r2SCAN+rVV10 gives pseudomorphic Re on a WS$_2$ monolayer (3 ML) a work function of 4.52 eV, a shortest distance between the first layer and substrate S atoms of 2.37 Å, an atoms-in-molecules (AIM) charge per atom of the first layer of 0.02 e, an abs(m$_s$) per atom in the topmost layer, Hirshfeld partitioning of 0.00 μB and a d-band center of the top layer relative to the Fermi level of -0.68 eV.

transition-state theory on r2SCAN+rVV10 predicts that the reaction N-H* + HfCp(NMe2)3 → N-Hf(C5H5)(NMe2)2* + HNMe2 (HfCp(NMe2)3 = (cyclopentadienyl)tris(dimethylamido)hafnium) at a full inhibitor layer of acetic acid (bound by AcOH + NH2* → C2H3O2* + NH3; 4.3 per nm²), less one molecule per cell, on amorphous Si$_3$N$_4$, surface groups: 4.3 NH$_2$/nm² + 4.3 NH/nm² (1.16 nm² slab cell, gas phase at 10 Pa) (remark: not checked against measurements; its edge-sharing tetrahedra may be unusually reactive; one patch of a glass that a learned potential made; the slab has a lower form; with estimated vibrations) has an Arrhenius E$_a$ of the reaction from the adsorbed state at 250 °C of 1.37 eV, a log10 of the first-order pre-exponential factor for reaction of the adsorbed species in s⁻¹ at 250 °C of 10.3, a log10[k(250 °C)/s⁻¹] for the adsorbed precursor state reacting of -2.9, a log10 of the reverse rate constant in s⁻¹ at 250 °C of 7.3 and a log10 of the fraction of impinging molecules that react at 250 °C of -14.1.

r2SCAN on HSE06 geometries predicts that N in an interstitial position (N$_{\mathrm{i}}$) in quartz (SiO$_2$) (space group P3$_2$21, #154) (charge -2, spin 1/2, about C1 symmetry, nucleus: Si with 4 O at 1.68 to 1.76 Å and 1 N at 1.73 Å, 1.73 Å from the atom with the most spin) (remark: this charge is never the stable one) has a N↑ − N↓ in the atom's Voronoi cell of -0.002 electrons.

HSE06 + Boltzmann transport with a constant relaxation time predicts that ScNi4Sn (space group F-43m) (r2SCAN structure) (remark: the same calculation in r2SCAN missed its lab check on Hall coefficients for a constant mean free path) has an ordinary R$_H$ at 295 K (low-field limit, negative if electron-like) of 1.95 ×10⁻¹⁰ m³/C.

LAK + Landauer transport gives an interlayer of boron (8.2 atoms/nm²) sandwiched between Si-terminated (111) surfaces of fluorite-structure CoSi$_2$ (bottom layer first, close-packed rows kept parallel, leads in twinned orientation) (remark: the same calculation in r2SCAN missed its lab check on sharp joins of pure metals; an idealized interface) an areal resistance of 1.33 fΩ m², an average electron reflection coefficient of 52.3 % and a Landauer conductance per unit area of 0.3922 ×10¹⁵ S/m².

HSE06 on r2SCAN geometries gives a Ga atom (neighbours O at 1.82, 1.85 and 1.90 Å; nearest metal Ga at 3.11 Å; 1.86 Å from the defect) with the most spin in its sphere at an O vacancy (charge +1; the missing O was bonded to 1 Ga and 3 Zn; nearest metals Ga at 1.9 Å, Zn at 2.1 Å, Zn at 2.8 Å, Zn at 3.1 Å and Ga at 3.3 Å) in a-InGaZnO$_4$ cooled at a rate of 3 × 10¹² K/s (remark: not checked against measurements; a learned potential made the glass; it may ionize in a larger cell; this method's Ga and In couplings were 30 to 70% too small in two measured radicals; the isotropic part lacks core polarization; this form is never the stable one in HSE06) a Ga-69 isotropic HFCC of 2235 MHz, a smallest-magnitude principal value of the ⁶⁹Ga hyperfine tensor of 2159 MHz, an intermediate-magnitude principal component of the gallium-69 hyperfine interaction of 2161 MHz and a ⁶⁹Ga hyperfine coupling A$_{zz}$ (largest-magnitude principal value) of 2384 MHz.

r2SCAN meta-GGA gives an O atom (bonded to 3 In at 2.08 to 2.11 Å) in amorphous In-Ga-Zn oxide (In:Ga:Zn = 10:1:1) (defect-free, quenched sample 4) (remark: such values missed their lab check; a learned potential made the glass) a NQCC C_Q for ¹⁷O of 4.84 MHz and a η$_Q$ of 0.30.

optB88-vdW//rev-vdW-DF2 predicts that adsorbed MoO$_2$(CH$_3$)I on Mo(110) (remark: the same calculation in rev-vdW-DF2 missed its lab check) has a ΔE$_f$ (vs. Mo(s), CH$_4$(g), HI(g), H$_2$O(g), H$_2$(g)) of -4.36 eV.

DFT (PBEsol) gives Mg impurity at the Σ5 (310)[001] symmetric tilt grain boundary in face-centered cubic Cu (A = 0.81 nm² per solute) (remark: only its sign in r2SCAN was checked against measurements) a solute-induced change in the work of separation per solute atom in the Rice-Wang model, solute staying where cleavage leaves it (negative = embrittling) of 0.16 eV.

rev-vdW-DF2 predicts that HCHO adsorbed on Ni/Si-terminated NiSi(111) has a shortest C–Si bond length between adsorbate and surface of 1.95 Å, a shortest O–Si bond length between adsorbate and surface of 1.69 Å, a longest C-H bond length in the adsorbate of 1.11 Å and an intra-adsorbate C–O bond length of 1.43 Å.

LAK on r2SCAN geometries gives a Ga atom (neighbours O at 1.84, 1.85, 1.88 and 1.95 Å; nearest metal Zn at 2.81 Å; 2.1 Å from the defect) at an O vacancy holding one H (charge 0; as H on metal; the missing O was bonded to 3 Ga; nearest metals Ga at 1.7 Å, Ga at 1.9 Å, Ga at 2.1 Å, Zn at 2.6 Å and Zn at 3.4 Å) in amorphous Ga-Zn oxide (Ga:Zn = 1:2) (remark: not checked against measurements; a learned potential made the glass; it may ionize in a larger cell; the isotropic part lacks core polarization; this form is never the stable one in HSE06) a Ga-69 isotropic HFCC of 175 MHz, a smallest-magnitude principal value of the ⁶⁹Ga hyperfine tensor of 159 MHz, an intermediate-magnitude principal component of the gallium-69 hyperfine interaction of 160 MHz and a ⁶⁹Ga hyperfine coupling A$_{zz}$ (largest-magnitude principal value) of 205 MHz.

rev-vdW-DF2 on r2SCAN+rVV10 geometries gives one H2O molecule on free-standing graphene with a divacancy whose 4 rim atoms are replaced by O (remark: r2SCAN+rVV10 missed its lab check on the few such cases measured) a physical adsorption energy (negative = energetically favorable) of -0.227 eV.

CCSD(T)//ωB97X-D3(BJ) predicts that gaseous Mo(CO)(CNMe) (name: carbonyl(methyl isocyanide)molybdenum) (remark: not checked against measurements; a large triples correction; a ground state's spin is unsure) has an AIE of 5.63 eV.

ωB97M-V/C-PCM//B3LYP-D4 gives the aqueous cleavage of the W-O bond of WO2(OH)-OWO2OH (a cluster model of WO3) by HF2⁻ with NH4⁺ (3 further explicit waters, etchant at 1 mol/L, its parts already together, a path on which the metal first binds the new group) (remark: this method missed its lab check; the change with temperature is unreliable; the metal has fewer neighbors than in many solids, so may react far more easily than its film; the metal may hold too few waters; ωB97M-V's barriers on metals are below measured ones; forms with a further bridge, which can be much lower, were left out) a common logarithm of the transition-state theory (TST) rate per bond per second with 1 molar pre-associated etchant at 80 °C of 3.4.

ωB97M-V/C-PCM//B3LYP-D4 gives Si(OSiH$_3$)$_2$Cl–OSiH$_3$ + H2O (aqueous Si–O cleavage, SiO$_2$ cluster model) (in neat water with 3 additional explicit waters, associative route) (remark: this method missed its lab check; in ωB97M-V/SMD it lies below a neighboring minimum, so is no barrier from that side) a Gibbs energy ΔG of transition state 3 (hydrogen transfer step) with respect to infinitely separated reactants at 25 °C of 61.4 kJ mol⁻¹.

PBE0-D3(BJ)//ωB97X-D3(BJ) predicts that the gas-phase dissociation CoF(OH) → CoF + OH (remark: not checked against measurements; a ground state's spin is unsure) has a bond dissociation energy at 0 K of 4.19 eV.